First-principles data

Pt2CuIn4(11-20) surface (space group R-3m), d_slab = 8.6 Å by HSE (remark: doubtful: it includes the strain energy of another functional's geometry) => surface energy σ 0.9 J m⁻²
low-pressure Mg3BN3, chromium at the magnesium position (4-fold site), substituted fraction x = 1/18 by HSE => substitutional energy 1.8 eV
wurtzite-stannite Ag2HgSnS4, bismuth at the tin position, substituted fraction x = 1/4 by vdW-DF2 (remark: doubtful: it includes the strain energy of another functional's geometry) => substitutional energy 1.1 eV
perovskite YGaO3 (space group Pnma) by r²SCAN => orientationally averaged effective hole mass (harmonic average) 1.214 mₑ
AuHgS(001) surface (space group C2/m), d_slab = 12.9 Å by PET-OMAD-S (machine-learned potential) => surface energy σ 0.6 J m⁻²
Ti4Pd4Zn (space group I4/mmm) by MS0 (remark: doubtful: it includes the strain energy of another functional's geometry) => ΔEf -0.6 eV atom⁻¹
Ba2NH (space group P-3m1), As substituting for N, 1 in 9 by DD-r2SCANH => calculated maximum gap around the Fermi energy 2.583 eV, calculated highest occupied to lowest unoccupied eigenvalue gap 2.583 eV
Ca4NAsTe (space group Cmcm), sulfur at the arsenic position, substituted fraction x = 1/4 by r²SCAN => lattice parameter a 6.676 angstrom, b-axis length 15.37 angstrom, c lattice constant 6.679 angstrom, mean dopant–neighbour distance over the 9 closest atoms 3.302 angstrom, relative change in volume per atom -0.640 %
TaAsO5 (space group P4/n) by r²SCAN => conduction-band effective mass 0.66 mₑ
Y2InP (space group R-3m), neutral yttrium on the indium site, 28 atoms per supercell by r²SCAN => average outward relaxation of the first-neighbor shell around the defect 0.117 angstrom, largest host-atom relaxation distance 0.358 angstrom
Nb2RhAu2 (space group Immm) by r²SCAN => ΔEf -0.3 eV atom⁻¹
Ir3ZnGa2 (space group P4/mmm) by PET-MAD-S 1.6 (machine-learned potential) => atomic volume 14 Å^3/atom
Ca2Cu2Sn (space group C2/c) by r²SCAN => atomic volume 22 Å^3/atom
Mg8LaZn4 (space group C2/m) by HSE => near-Fermi-level density of states (DOS, window half-width ≈ 0.4 eV) 0.296 states/eV per atom
HfTaS3Se, nanosheet by HSE => calculated maximum gap around the Fermi energy 0.436 eV, calculated highest occupied to lowest unoccupied eigenvalue gap 0.000 eV
Sr2PdZn5 (space group P2_1/m), gallium at the zinc position (3-fold site), substituted fraction x = 1/20 by optPBE-vdW (remark: doubtful: it includes the strain energy of another functional's geometry) => substitutional energy -0.2 eV